We ran ωB97X-D3(BJ) on the transition state of the gas-phase protolysis SiH2(CH3)2 + H2 → SiH3CH3 + CH4 (singlet path) and found that its r_H–C (forming bond) is 1.35 Å and its Mayer bond order of the forming H-C bond is 0.37.
We ran r²SCAN molecular dynamics on the recoil ejection of WO from the surface of W(110)(2×1)-O at half-monolayer coverage, threefold-hollow sites (kick along the outward normal to the group WO as a whole with ligands that it shared with its neighbours, which has 10 W-W and 2 O-W bonds to the surface and whose W lies 1.20 Å below the highest atom, 1.13 nm² cell at 0 K, one trajectory after a recoil of 10.74 eV, the departing fragment being the kicked atoms with any ligands that hung on them, less any that have broken away) and found that its normal-component kinetic energy of the leaving fragment at 16.56 fs is 9.03 eV, its normal-component kinetic energy of the leaving fragment at 34.41 fs is 6.76 eV, its normal-component kinetic energy of the leaving fragment at 58.41 fs is 4.31 eV, its normal-component kinetic energy of the leaving fragment at 82.41 fs is 3.46 eV, its normal-component kinetic energy of the leaving fragment at 112.41 fs is 2.28 eV and its normal-component kinetic energy of the leaving fragment at 151.41 fs is 1.43 eV.
We ran RPBE at r²SCAN's lattice on the N-W pair (N_O–W_In) in bixbyite In2O3 (charge +2, C1 symmetry, local vibrational mode: the 3rd highest of 6, mostly of atoms other than the defect's N) (remark: its lab check passed, but had no case like this; may lie within the host's longitudinal optical band) and found that its ω_harm is 642 1/cm.
We ran r²SCAN+rVV10 on Al-doped m-Hf0.5Zr0.5O2 (P21/c), 12.5 cat% Al, with 3.12% compensating O vacancies (clamped to the polar phase's (111) plane at +2% biaxial strain, in its own lowest orientation, one quasi-random Hf14Zr14Al4O62 cell) and found that its Bader charge of Hf (average) is 2.71 e.